Computed values

RPBE//rev-vdW-DF2 predicts that CHOH on EtCp-precovered Ir(111) (1.2 EtCp/nm²) (1.61 nm² cell) (remark: the same calculation in rev-vdW-DF2 missed its lab check on clean surfaces; the clean surface's cell may differ in width) has a ΔΔE_ads vs. clean surface (positive = weaker binding) of 0.14 eV.

optB88-vdW//rev-vdW-DF2 gives H2 on Rh(211) with 2.2 preadsorbed MeCp ligands per nm² (1.78 nm² cell) (remark: the same calculation in rev-vdW-DF2 missed its lab check on clean surfaces; an adsorbed state may be short-lived; it may split as it lands; the clean surface's cell may differ in width) a ΔΔE_ads vs. clean surface (positive = weaker binding) of 0.17 eV.

RPBE//rev-vdW-DF2 predicts that HCO(ads) on Mo(110) with an initial acetylacetonate coverage of 2.3 per nm² (1.75 nm² cell, acac: acetylacetonate) (remark: the same calculation in rev-vdW-DF2 missed its lab check on clean surfaces; the layer rearranges into a higher form than its reference, and a lower one may exist; the layer has a lower arrangement that the search missed; the clean surface's cell may differ in width) has a ΔΔE_ads vs. clean surface (positive = weaker binding) of 0.56 eV.